First-principles data

crystal  symmetry  system  method  remark  result
Co2FeAl  Fm-3m  Zn substituting for Al, 1 in 8  DFT-PBEsol  -  density of electronic states g(E) within roughly 0.4 eV on either side of the Fermi level 0.437 states/eV per atom; near-E_F spin polarization 2.20 %; total spin magnetic moment of the cell 38.85 Bohr magnetons; largest local spin magnetic moment μ_spin 2.729 Bohr magnetons
hexagonal Al2Pt4ScY  P-6m2  neutral Al vacancy (V_{Al}), simulation box of 32 atoms  SG4  -  density of electronic states g(E) within roughly 0.4 eV on either side of the Fermi level 0.493 states/eV per atom
orthorhombic Ga3Sc4Ge  Pmm2  neutral Sc vacancy (V_{Sc}) (next to 6 Ga and 1 Ge), simulation box of 32 atoms  HISS  -  density of electronic states g(E) within roughly 0.4 eV on either side of the Fermi level 0.504 states/eV per atom
Sr2WAgO6  C2/m  Ca substituting for Sr, 1 in 6  DFT-HSE06  doubtful: the cells may differ in a second way, such as a distortion that only some of them made, so their differences needn't come from the stated change  density of electronic states g(E) within roughly 0.4 eV on either side of the Fermi level 0.151 states/eV per atom